{"formula": "α-cristobalite SiO2(101) with 4.9 single silanols per nm²", "case": "gain peak (mostly the twist of CH2 bonded to two C; the lower in wavenumber of 2 such) in the infrared difference spectrum (after less before, reacting groups only, field normal to the surface, 20 cm-1 line width) of the step O-H* + Ir(EtCp)(cod) → O-Ir(cod)* + EtCpH (cod = 1,5-cyclooctadiene), 1.6 nm² cell", "xc": "r2SCAN+rVV10", "remark": "not checked against measurements; the product may have lower forms", "IR intensity gain per cell, expressed as a single line of equal peak height [km/mol]": 6.7}
{"formula": "rutile titanium(IV) oxide", "sg": "No. 136", "case": "Ir substituting for Ti, charge +2, spin 3/2, about D2h symmetry, nucleus: O with 3 Ti at 1.93 to 2.00 Å, 3.5 Å from the atom with the most spin, mean of 4 alike", "xc": "hybrid DFT (HSE06)", "¹⁷O principal hyperfine coupling constant (smallest in magnitude) [MHz]": 0.21, "oxygen-17 hyperfine interaction tensor eigenvalue with the middle absolute value [MHz]": 0.38, "¹⁷O principal hyperfine coupling constant (largest in magnitude) [MHz]": -1.39, "core-polarization contribution to the ¹⁷O isotropic hyperfine coupling constant [MHz]": 0.40}
{"formula": "Ir (iridium)", "sg": "No. 225", "case": "K substitutional", "xc": "optB86b-vdW on r2SCAN geometries", "remark": "not checked against measurements", "dissolution energy of K, referenced to bulk K [eV]": 4.80}
{"formula": "fluorinated monoclinic HfO2(-111), with 18.3 F per nm²", "case": "recoil ejection of F from the surface, kick 25° from the outward normal at a random open azimuth to the F atom, which has 1 F-Hf bond to the surface and is outermost, 1.31 nm² cell at 0 K", "xc": "r2SCAN molecular dynamics", "remark": "not checked against measurements", "outward E_kin of F after escape (estimate for 8.179 eV recoil) [eV]": 0.19, "outward E_kin of F after escape (estimate for 8.848 eV recoil) [eV]": 0.69, "outward E_kin of F after escape (estimate for 11.38 eV recoil) [eV]": 2.72}
{"formula": "[Ca(H₂O)₈]²⁺(aq) + C₁₀H₁₂N₂O₈⁴⁻(aq) ⇌ [Ca(C₁₀H₁₂N₂O₈)(H₂O)₂]²⁻(aq) + 6 H₂O", "case": "ligand, in any protonation state: ethylenediaminetetraacetate", "xc": "r2SCAN-D4/SMD//B3LYP-D4 with 12 explicit outer waters", "remark": "the same calculation in ωB97M-V/SMD missed its lab check; the method's mean absolute error on like measurements is 2.9 log units", "log10 of the stability constant at 25 °C": 27.4}
{"formula": "CoSi", "sg": "P213", "case": "randomly placed interstitial N atoms, 12.0 per 100 lattice sites, begun with parallel moments", "xc": "r2SCAN on PBEsol geometries", "remark": "some moments ended antiparallel, which may not be the lowest order; not fully relaxed; this functional tends to overestimate metals' moments", "site-averaged absolute magnetic moment [μ_B]": 0.11, "maximum absolute atomic magnetic moment [μ_B]": 1.05}
{"formula": "otherwise H-saturated Ge(001)(2×1)", "case": "reaction B(C2H5)2* → BH(C2H5)* + C2H4(g) (β-hydride elimination; the group's β H atom goes to the B atom that bore the alkyl) at the two atoms of one dimer (Ge-B(C2H5)2 and Ge-H), 2.56 nm² cell", "xc": "r2SCAN+rVV10", "remark": "not checked against measurements", "energy change of reaction, final state = separated products [eV]": 1.72}
{"formula": "gas-phase reaction HfFI₃ + HI → HfI₄ + HF", "xc": "PBE0-D3(BJ)//ωB97X-D3(BJ)", "remark": "the same calculation in ωB97M-V missed its lab check on activation energies", "enthalpy barrier at 298 K with respect to the free reactants on the singlet potential energy surface [kJ mol⁻¹]": 33.2}
{"formula": "O-doped 2H-MoSe₂ (P63/mmc) with 2.08% of Se sites substituted (6.7×10²⁰ cm⁻³)", "case": "bulk layered crystal, periodic array of neutral dopants, at the undoped r2SCAN+rVV10 lattice, no spin-orbit coupling", "xc": "LAK on r2SCAN+rVV10 geometries", "remark": "not checked against measurements", "theoretical undoped host band gap [eV]": 1.063, "theoretical bandgap from the top of the filled bands to the bottom of the empty bands in the doped cell, on the sampled k-mesh [eV]": 1.040}
{"formula": "N diffusion in bulk fcc Au", "xc": "DFT (r2SCAN)", "remark": "this method missed its lab check", "migration barrier of interstitial N [eV]": 0.72}
{"formula": "single Rh adatom at a type-A step edge (square microfacet) of Re(0001)", "xc": "r2SCAN+rVV10", "remark": "this method missed its lab check on barriers", "energy barrier for adatom hops across the upper terrace [eV]": 0.553, "barrier to adatom hopping along the ascending step edge, on the lower terrace side [eV]": 1.148, "activation energy for hopping down over the step edge, starting at the upper edge [eV]": 0.887, "saddle-point energy for hopping down the step relative to the terrace-diffusion saddle point [eV]": 0.145, "step-down diffusion barrier via atomic exchange, relative to the upper-edge site [eV]": 0.782, "saddle-point energy for step descent by exchange relative to the terrace-diffusion saddle point [eV]": 0.040}
{"formula": "amorphous phase of In-Ga-Zn-O with 3:2:1 cation stoichiometry", "case": "Ga atom (bonded to 5 O; 3.64 Å from the defect) at an O vacancy (charge 0; the missing O was bonded to 1 In and 2 Ga; nearest metals Ga at 1.5 Å, In at 1.9 Å, Ga at 2.2 Å, Ga at 3.4 Å and Ga at 3.5 Å)", "xc": "DFT (r2SCAN)", "remark": "not checked against measurements; a learned potential made the glass; with the core hole its sign may differ", "initial-state gallium 1s core-electron binding energy minus its mean value in the film without defects [eV]": -0.14, "Ga 1s binding energy shift without final-state effects, relative to the same atom in the absence of the defect [eV]": -0.03}